Calculations on the perovskite modification of CaTiO₃ ((001) film clamped to the lattice of LaNiO3, space group P21/m, pseudocubic axes a ≤ b, single domain at 0 K and fixed strain) with DFT-LDA (remark: the same calculation in r2SCAN+rVV10 missed its lab check; functionals disagree over twofold along one direction; r2SCAN+rVV10 overestimates undoped CaTiO3's permittivity) yield a mean static permittivity of 179, a static permittivity normal to the film of 229, a static permittivity along a of 150, a static permittivity along b of 160 and a static permittivity along c of 229.

Calculations on the elementary step *SiH₂N(C(CH₃)(NCH(CH₃)₂))(CH(CH₃)₂) → *SiHN(C(CH₃)(NCH(CH₃)₂))(CH(CH₃)₂) + *H on the Co/Si termination of CoSi(100) with rev-vdW-DF2 (remark: this method missed its lab check) yield an activation barrier from the adsorbed reactant of 0.25 eV.

Calculations on the gas-phase reaction SnMe3(tBu) → SnHMe3 + Me2C=CH2 with r2SCAN-D4//PBE0-D3(BJ) (remark: not checked against measurements) yield a reaction enthalpy at 298 K of 83.1 kJ/mol.

Calculations on a single Li atom on unsupported pristine trigonal-prismatic (1H) monolayer WSe₂ at 4% equibiaxial tensile strain with HSE06+rVV10 on r2SCAN+rVV10 geometries (remark: the same calculation in r2SCAN+rVV10 missed its lab check) yield a binding energy (at its deepest site, against the free atom, positive if bound) of 1.85 eV and an energy relative to the free atom (at the transition state for passing through) of 0.40 eV.